Simulation summary

At the r2SCAN level, a Ga atom (bonded to 4 O; 3.75 Å from the defect) at interstitial H (charge -1; as a hydroxyl; nearest metals In at 2.3 Å, In at 2.5 Å, Zn at 2.5 Å, Zn at 2.6 Å and Zn at 2.7 Å) in amorphous 2:1:3 indium-gallium-zinc oxide (remark: not checked against measurements; a learned potential made the glass; metals trap two of the electrons, and in HSE06 such forms are almost never as stable as charge +1; without the cell's charged background, about 0.2 eV higher per unit of positive charge; with the core hole its sign may differ) shows an initial-state ΔBE(Ga 1s) vs. the Ga mean in the defect-free film of 0.07 eV and a Ga 1s binding energy shift without final-state effects, relative to the same atom in the absence of the defect of -0.11 eV.